With PBEsol, we obtain for orthorhombic Mg$_{3}$CuZn$_{2}$CdSi$_{2}$ in Amm2 an average volume per atom of 17.0 A^3/atom.